Relaxed structures from a DFT study of interstitial La at the perfect 60° dislocation in Si (Fd-3m)

They can include metastable forms and reference structures, such as a clean host or a free molecule. Learned potentials proposed many of the starting structures, and made any amorphous part.

The defect in the dipole's cell (LaSi576, charge +2, net moment 1 μB), relaxed in r2SCAN:
577
Lattice="18.2425 -18.9558 -1.0481 21.6862 18.9558 0.6063 0 0 15.3992" pbc="T T T"
Si 23.778 -0.413 -0.162
Si 17.622 -2.76 -0.057
Si 25.887 0.491 -0.078
Si 19.828 -16.197 0.007
Si 22.112 -15.399 0.02
Si 15.474 -3.596 0.009
Si 22.091 -3.563 -0.024
Si 24.299 -2.742 0.008
Si 15.485 -15.426 0.06
Si 15.637 -13.076 0.13
Si 22.274 -13.031 0.071
Si 24.548 -12.271 0.113
Si 17.843 -12.246 0.085
Si 17.888 -9.888 0.105
Si 24.592 -9.877 0.112
Si 20.099 -9.084 0.083
Si 13.498 -6.83 0.143
Si 20.043 -6.722 0.053
Si 26.842 -6.658 0.136
Si 15.64 -5.948 0.087
Si 22.255 -5.927 0.057
Si 11.299 -3.178 0.141
Si 13.54 -9.148 0.172
Si 26.849 -9.082 0.174
Si 29.1 -5.784 0.212
Si 29.116 -3.337 0.176
Si 11.34 -9.876 0.337
Si 10.894 -0.93 0.331
Si 31.551 -2.644 0.361
Si 32.237 -0.339 0.435
Si 9.129 -6.141 0.478
Si 38.812 -0.423 0.513
Si 34.511 0.405 0.514
Si 6.914 -6.781 0.598
Si 9.145 -3.855 0.585
Si 34.95 2.739 0.724
Si 4.995 -2.744 0.752
Si 30.789 3.847 0.894
Si 33.024 6.774 0.875
Si 5.439 -0.409 0.965
Si 7.713 0.311 1.036
Si 1.159 0.416 0.971
Si 30.809 6.135 0.991
Si 8.401 2.62 1.133
Si 28.597 9.869 1.132
Si 29.043 0.911 1.239
Si 28.635 3.168 1.331
Si 10.841 3.289 1.343
Si 10.841 5.742 1.299
Si 26.437 6.812 1.316
Si 13.091 9.054 1.324
Si 26.4 9.133 1.294
Si 24.305 13.07 1.343
Si 17.673 5.914 1.432
Si 24.287 5.951 1.386
Si 13.094 6.629 1.364
Si 19.883 6.713 1.428
Si 19.836 9.076 1.398
Si 15.345 9.86 1.374
Si 22.045 9.885 1.368
Si 22.099 12.243 1.39
Si 15.399 12.255 1.375
Si 17.672 13.019 1.412
Si 24.463 15.421 1.414
Si 15.618 2.726 1.498
Si 22.294 2.752 1.541
Si 17.824 3.549 1.516
Si 24.438 3.6 1.473
Si 17.856 15.385 1.472
Si 20.135 16.191 1.475
Si 13.974 -0.456 1.677
Si 20.518 -0.415 1.736
Si 16.113 0.39 1.667
Si 27.174 -0.313 1.795
Si 22.688 0.41 1.753
Si 18.761 -15.395 1.941
Si 18.748 -3.569 1.885
Si 14.374 -2.806 1.928
Si 20.931 -2.76 1.878
Si 16.524 -16.233 1.963
Si 18.929 -13.035 1.999
Si 21.168 -12.236 1.996
Si 21.217 -9.869 2.007
Si 16.795 -9.095 2.035
Si 23.456 -9.082 2.026
Si 16.735 -6.742 2.012
Si 23.415 -6.703 1.992
Si 18.919 -5.928 1.97
Si 25.651 -5.891 2.033
Si 12.363 -3.905 2.046
Si 25.538 -3.507 1.956
Si 27.784 -2.626 2.02
Si 14.579 -12.257 2.063
Si 14.611 -9.92 2.092
Si 27.974 -9.926 2.118
Si 12.436 -6.187 2.121
Si 30.236 -6.635 2.155
Si 32.523 -5.888 2.247
Si 10.237 -9.158 2.3
Si 32.655 -3.503 2.29
Si 34.999 -2.762 2.349
Si 31.201 0.713 2.265
Si 10.23 -6.859 2.363
Si 35.511 -0.432 2.432
Si 37.779 0.386 2.449
Si 5.867 -5.961 2.546
Si 8.128 -2.949 2.545
Si 5.942 -3.634 2.644
Si 33.963 3.622 2.666
Si 10.847 -0.897 2.775
Si 31.759 2.943 2.754
Si 34.059 5.952 2.77
Si 2.2 -0.396 2.895
Si 4.486 0.407 2.934
Si 8.57 -0.668 2.957
Si 4.956 2.744 2.993
Si 29.714 6.835 2.966
Si 29.698 9.137 3.029
Si 7.301 3.465 3.06
Si 7.42 5.856 3.095
Si 27.547 6.061 3.229
Si 9.708 6.595 3.201
Si 11.964 9.891 3.231
Si 25.31 9.935 3.214
Si 12.147 2.625 3.324
Si 14.284 5.876 3.309
Si 16.517 6.693 3.344
Si 23.18 6.745 3.307
Si 16.483 9.073 3.309
Si 23.134 9.096 3.286
Si 18.721 9.861 3.323
Si 18.779 12.228 3.334
Si 25.348 12.262 3.251
Si 21.017 13.034 3.325
Si 25.547 2.806 3.407
Si 14.393 3.493 3.386
Si 21.165 3.565 3.446
Si 27.631 3.737 3.356
Si 21.001 5.923 3.359
Si 21.201 15.392 3.388
Si 23.443 16.223 3.368
Si 12.689 0.307 3.505
Si 18.984 2.751 3.463
Si 17.215 -0.422 3.636
Si 19.376 0.406 3.632
Si 23.908 -0.394 3.692
Si 26.068 0.495 3.7
Si 22.101 -3.556 3.821
Si 17.629 -2.765 3.799
Si 24.316 -2.741 3.846
Si 19.826 -16.194 3.855
Si 15.473 -15.426 3.896
Si 22.107 -15.392 3.868
Si 22.272 -13.027 3.919
Si 17.843 -12.248 3.933
Si 20.1 -9.083 3.93
Si 20.046 -6.719 3.899
Si 15.639 -5.954 3.942
Si 22.259 -5.923 3.902
Si 15.483 -3.6 3.853
Si 11.222 -2.997 3.856
Si 15.633 -13.072 3.968
Si 24.545 -12.267 3.96
Si 17.888 -9.888 3.953
Si 24.591 -9.875 3.959
Si 26.848 -9.08 4.021
Si 13.512 -6.869 4.048
Si 26.838 -6.656 3.979
Si 29.09 -5.771 4.044
Si 29.084 -3.322 3.998
Si 13.545 -9.179 4.051
Si 11.338 -9.898 4.192
Si 31.51 -2.646 4.19
Si 32.089 -0.317 4.193
Si 9.138 -6.093 4.316
Si 34.424 0.412 4.32
Si 6.925 -6.751 4.44
Si 9.137 -3.795 4.41
Si 38.817 -0.429 4.358
Si 5.022 -2.745 4.618
Si 34.932 2.738 4.554
Si 33.017 6.749 4.73
Si 1.142 0.421 4.812
Si 30.803 3.794 4.758
Si 5.541 -0.421 4.857
Si 30.803 6.093 4.851
Si 7.884 0.29 4.975
Si 8.434 2.627 4.994
Si 28.6 9.896 4.977
Si 26.421 6.866 5.119
Si 26.395 9.176 5.119
Si 10.856 3.297 5.202
Si 10.847 5.746 5.154
Si 24.287 5.967 5.225
Si 13.097 6.632 5.216
Si 13.091 9.055 5.173
Si 19.836 9.077 5.248
Si 15.345 9.857 5.227
Si 22.045 9.889 5.218
Si 15.399 12.249 5.225
Si 22.1 12.247 5.241
Si 24.312 13.066 5.202
Si 15.606 2.726 5.345
Si 28.715 2.996 5.3
Si 24.429 3.617 5.306
Si 17.669 5.912 5.283
Si 19.88 6.712 5.279
Si 17.671 13.015 5.261
Si 17.846 15.379 5.312
Si 24.481 15.42 5.277
Si 20.126 16.187 5.32
Si 22.292 2.761 5.383
Si 17.818 3.545 5.365
Si 13.841 -0.501 5.5
Si 16.006 0.379 5.503
Si 20.543 -0.411 5.566
Si 22.706 0.42 5.557
Si 18.753 -3.57 5.736
Si 20.933 -2.757 5.721
Si 27.236 -0.328 5.677
Si 16.515 -16.228 5.804
Si 18.757 -15.398 5.79
Si 18.927 -13.038 5.849
Si 21.167 -12.239 5.847
Si 23.411 -6.706 5.841
Si 18.928 -5.927 5.82
Si 12.292 -3.736 5.809
Si 25.53 -3.515 5.804
Si 14.378 -2.808 5.766
Si 14.597 -12.27 5.918
Si 21.215 -9.871 5.857
Si 16.801 -9.092 5.886
Si 23.454 -9.086 5.876
Si 16.744 -6.738 5.863
Si 12.388 -6.06 5.937
Si 25.646 -5.896 5.88
Si 27.776 -2.646 5.871
Si 14.629 -9.945 5.952
Si 27.974 -9.919 5.965
Si 30.233 -6.618 5.992
Si 10.242 -9.139 6.14
Si 32.521 -5.877 6.09
Si 32.65 -3.487 6.119
Si 10.222 -6.837 6.203
Si 34.997 -2.757 6.188
Si 35.489 -0.423 6.234
Si 31.383 0.664 6.187
Si 37.77 0.389 6.278
Si 29.098 0.878 6.334
Si 5.884 -5.954 6.403
Si 8.19 -2.948 6.419
Si 5.987 -3.625 6.51
Si 34.008 3.631 6.523
Si 31.822 2.943 6.616
Si 34.076 5.957 6.623
Si 2.175 -0.392 6.724
Si 4.443 0.419 6.744
Si 4.954 2.75 6.833
Si 29.709 6.859 6.801
Si 8.773 -0.724 6.915
Si 7.3 3.481 6.9
Si 7.418 5.867 6.939
Si 29.703 9.159 6.87
Si 27.504 6.187 7.045
Si 9.708 6.603 7.049
Si 27.574 3.905 7.113
Si 23.137 9.102 7.134
Si 11.963 9.901 7.077
Si 25.324 9.92 7.076
Si 25.365 12.255 7.109
Si 12.15 2.593 7.183
Si 25.539 2.85 7.234
Si 14.39 3.483 7.24
Si 14.282 5.867 7.161
Si 21.007 5.924 7.207
Si 16.514 6.687 7.195
Si 23.185 6.753 7.152
Si 16.482 9.066 7.158
Si 18.718 9.859 7.173
Si 18.776 12.226 7.183
Si 21.013 13.03 7.176
Si 21.191 15.389 7.232
Si 23.427 16.226 7.209
Si 18.986 2.752 7.31
Si 21.167 3.564 7.294
Si 12.752 0.28 7.428
Si 17.216 -0.417 7.451
Si 23.812 -0.398 7.53
Si 19.391 0.406 7.459
Si 25.93 0.508 7.46
Si 17.624 -2.759 7.642
Si 19.827 -16.197 7.704
Si 22.112 -15.399 7.719
Si 15.475 -3.595 7.708
Si 22.087 -3.557 7.668
Si 24.293 -2.737 7.68
Si 15.494 -15.424 7.757
Si 15.641 -13.073 7.828
Si 22.274 -13.031 7.769
Si 24.548 -12.27 7.812
Si 17.847 -12.244 7.784
Si 17.89 -9.886 7.804
Si 24.592 -9.875 7.81
Si 20.101 -9.082 7.781
Si 13.498 -6.83 7.843
Si 20.045 -6.719 7.752
Si 26.839 -6.652 7.826
Si 15.64 -5.948 7.786
Si 22.256 -5.923 7.751
Si 29.092 -3.311 7.846
Si 11.3 -3.177 7.842
Si 13.54 -9.148 7.87
Si 26.849 -9.079 7.871
Si 29.093 -5.768 7.894
Si 11.339 -9.877 8.036
Si 31.543 -2.646 8.048
Si 10.893 -0.93 8.032
Si 32.274 -0.35 8.073
Si 9.129 -6.139 8.178
Si 38.806 -0.423 8.205
Si 34.537 0.405 8.197
Si 6.915 -6.778 8.299
Si 9.145 -3.854 8.286
Si 34.962 2.742 8.413
Si 4.995 -2.744 8.452
Si 30.793 3.845 8.571
Si 33.025 6.772 8.57
Si 5.438 -0.409 8.665
Si 7.712 0.311 8.736
Si 1.155 0.416 8.669
Si 30.806 6.135 8.688
Si 29.043 0.931 8.761
Si 8.401 2.621 8.832
Si 28.597 9.872 8.832
Si 28.631 3.171 9.025
Si 10.841 3.289 9.043
Si 10.84 5.742 8.998
Si 26.429 6.831 9.017
Si 13.09 9.055 9.016
Si 26.396 9.148 8.996
Si 24.305 13.071 9.043
Si 24.426 3.628 9.147
Si 17.673 5.914 9.131
Si 24.28 5.971 9.075
Si 13.093 6.63 9.062
Si 19.883 6.715 9.126
Si 19.836 9.077 9.097
Si 15.345 9.857 9.073
Si 22.045 9.886 9.069
Si 22.099 12.243 9.089
Si 15.399 12.251 9.068
Si 17.671 13.019 9.11
Si 24.463 15.422 9.113
Si 15.618 2.725 9.197
Si 22.293 2.761 9.234
Si 17.824 3.55 9.214
Si 17.849 15.386 9.154
Si 20.131 16.191 9.17
Si 13.974 -0.456 9.377
Si 20.533 -0.407 9.432
Si 27.111 -0.295 9.397
Si 16.112 0.39 9.367
Si 22.708 0.422 9.441
Si 18.765 -15.394 9.641
Si 18.752 -3.565 9.584
Si 25.484 -3.504 9.642
Si 14.375 -2.806 9.628
Si 20.935 -2.754 9.575
Si 16.528 -16.23 9.662
Si 18.931 -13.033 9.699
Si 21.17 -12.235 9.695
Si 21.217 -9.867 9.706
Si 16.798 -9.091 9.735
Si 23.456 -9.081 9.725
Si 16.737 -6.739 9.712
Si 23.411 -6.7 9.689
Si 18.922 -5.924 9.669
Si 25.647 -5.889 9.725
Si 12.364 -3.906 9.746
Si 27.715 -2.638 9.674
Si 14.586 -12.251 9.762
Si 14.613 -9.916 9.792
Si 27.973 -9.925 9.814
Si 30.241 -6.633 9.831
Si 12.435 -6.188 9.821
Si 32.53 -5.893 9.944
Si 31.31 0.775 9.872
Si 10.236 -9.16 9.999
Si 32.676 -3.508 9.96
Si 35.013 -2.765 10.043
Si 10.23 -6.86 10.063
Si 35.518 -0.434 10.122
Si 37.786 0.388 10.15
Si 5.867 -5.96 10.247
Si 8.127 -2.949 10.245
Si 5.941 -3.634 10.345
Si 33.987 3.636 10.357
Si 10.847 -0.898 10.476
Si 31.775 2.991 10.455
Si 34.064 5.963 10.468
Si 2.197 -0.396 10.594
Si 4.484 0.408 10.634
Si 8.569 -0.668 10.657
Si 4.955 2.744 10.692
Si 29.711 6.832 10.662
Si 29.697 9.136 10.728
Si 7.301 3.465 10.759
Si 7.419 5.856 10.794
Si 27.542 6.066 10.922
Si 9.708 6.596 10.9
Si 11.965 9.889 10.925
Si 25.308 9.939 10.919
Si 12.147 2.624 11.023
Si 27.613 3.739 11.041
Si 14.285 5.876 11.008
Si 16.518 6.692 11.044
Si 23.18 6.743 11.008
Si 16.484 9.071 11.008
Si 23.133 9.094 10.987
Si 18.721 9.86 11.022
Si 18.779 12.228 11.032
Si 25.347 12.265 10.954
Si 21.018 13.032 11.026
Si 25.516 2.839 11.077
Si 14.393 3.493 11.086
Si 21.163 3.567 11.142
Si 21 5.925 11.057
Si 21.199 15.391 11.084
Si 23.441 16.223 11.067
Si 12.689 0.306 11.204
Si 18.984 2.751 11.161
Si 17.218 -0.423 11.334
Si 19.38 0.406 11.328
Si 23.912 -0.389 11.389
Si 26.056 0.546 11.392
Si 22.097 -3.551 11.524
Si 17.631 -2.765 11.499
Si 19.826 -16.194 11.556
Si 15.49 -15.412 11.598
Si 22.108 -15.393 11.568
Si 22.271 -13.027 11.619
Si 17.848 -12.242 11.633
Si 20.103 -9.08 11.63
Si 20.048 -6.715 11.599
Si 15.638 -5.956 11.642
Si 22.262 -5.918 11.603
Si 15.485 -3.601 11.553
Si 11.222 -2.998 11.555
Si 24.312 -2.735 11.555
La 29.177 -0.511 11.569
Si 15.638 -13.061 11.669
Si 24.545 -12.269 11.659
Si 17.891 -9.883 11.653
Si 24.587 -9.877 11.659
Si 26.844 -9.089 11.72
Si 13.51 -6.872 11.748
Si 26.817 -6.666 11.678
Si 29.089 -5.849 11.75
Si 29.061 -3.432 11.729
Si 13.54 -9.184 11.75
Si 11.333 -9.906 11.892
Si 31.602 -2.673 11.897
Si 32.19 -0.287 11.885
Si 9.137 -6.095 12.015
Si 34.503 0.447 12.04
Si 6.924 -6.754 12.14
Si 9.136 -3.797 12.109
Si 38.816 -0.429 12.061
Si 5.02 -2.745 12.318
Si 34.946 2.773 12.261
Si 33.009 6.739 12.43
Si 1.143 0.421 12.513
Si 30.776 3.777 12.461
Si 30.791 6.082 12.55
Si 5.54 -0.421 12.556
Si 7.883 0.29 12.674
Si 8.434 2.627 12.693
Si 28.599 9.893 12.677
Si 26.42 6.859 12.82
Si 26.394 9.171 12.82
Si 10.856 3.297 12.902
Si 10.847 5.747 12.852
Si 24.287 5.958 12.926
Si 13.097 6.632 12.913
Si 13.092 9.056 12.87
Si 19.836 9.075 12.949
Si 15.347 9.856 12.926
Si 22.046 9.884 12.921
Si 15.403 12.248 12.924
Si 22.101 12.244 12.942
Si 24.311 13.066 12.905
Si 15.607 2.725 13.044
Si 28.688 2.947 12.974
Si 24.424 3.606 13.01
Si 17.67 5.91 12.983
Si 19.881 6.711 12.98
Si 17.674 13.013 12.961
Si 17.851 15.378 13.012
Si 24.479 15.42 12.977
Si 20.13 16.187 13.019
Si 22.284 2.762 13.081
Si 17.82 3.543 13.066
Si 13.841 -0.502 13.198
Si 16.007 0.378 13.201
Si 20.544 -0.412 13.262
Si 22.706 0.422 13.259
Si 18.753 -3.571 13.438
Si 20.935 -2.758 13.428
Si 16.517 -16.225 13.51
Si 18.759 -15.396 13.491
Si 18.928 -13.036 13.55
Si 21.168 -12.238 13.547
Si 23.409 -6.705 13.543
Si 18.927 -5.929 13.521
Si 12.291 -3.738 13.509
Si 25.51 -3.517 13.513
Si 14.377 -2.81 13.465
Si 27.095 -0.351 13.521
Si 14.591 -12.275 13.619
Si 21.215 -9.869 13.557
Si 16.799 -9.094 13.586
Si 23.455 -9.085 13.577
Si 16.743 -6.74 13.563
Si 12.386 -6.063 13.636
Si 25.648 -5.9 13.591
Si 27.767 -2.681 13.638
Si 14.626 -9.948 13.652
Si 27.974 -9.92 13.667
Si 30.244 -6.631 13.714
Si 10.238 -9.144 13.84
Si 32.53 -5.874 13.789
Si 10.22 -6.841 13.902
Si 32.69 -3.479 13.854
Si 35.026 -2.757 13.898
Si 31.35 0.652 13.921
Si 35.499 -0.423 13.968
Si 37.779 0.393 13.986
Si 5.884 -5.956 14.102
Si 8.189 -2.949 14.118
Si 5.986 -3.626 14.209
Si 29.033 0.897 14.225
Si 33.991 3.622 14.233
Si 31.792 2.944 14.326
Si 34.066 5.951 14.326
Si 2.175 -0.392 14.424
Si 4.444 0.419 14.443
Si 4.954 2.75 14.534
Si 29.705 6.848 14.504
Si 8.772 -0.725 14.614
Si 7.301 3.48 14.6
Si 7.418 5.867 14.639
Si 29.699 9.15 14.568
Si 27.505 6.158 14.737
Si 9.708 6.602 14.749
Si 27.567 3.867 14.813
Si 23.14 9.092 14.838
Si 11.967 9.892 14.779
Si 25.325 9.914 14.777
Si 25.365 12.251 14.809
Si 12.15 2.593 14.882
Si 25.529 2.826 14.943
Si 14.39 3.483 14.939
Si 14.281 5.868 14.861
Si 21.008 5.921 14.909
Si 16.514 6.687 14.895
Si 23.191 6.739 14.859
Si 16.482 9.066 14.859
Si 18.718 9.858 14.873
Si 18.776 12.225 14.885
Si 21.013 13.03 14.876
Si 21.191 15.388 14.935
Si 23.426 16.227 14.909
Si 18.987 2.75 15.012
Si 21.169 3.562 14.999
Si 17.215 -0.418 15.148
Si 12.753 0.28 15.127
Si 19.39 0.404 15.158
